compound; symmetry; system; method; result
Al3InP3As; Pmm2; on the lattice of GaAl3P3As; HSE06; computed direct band gap 2.139 eV
WN2 (tungsten dinitride); P-6m2; +2.4% biaxial strain in the (10-10) plane, other dimensions held; PBEsol; minimum optical phonon frequency ω_min at the Γ point (imaginary modes negative) 517.4 1/cm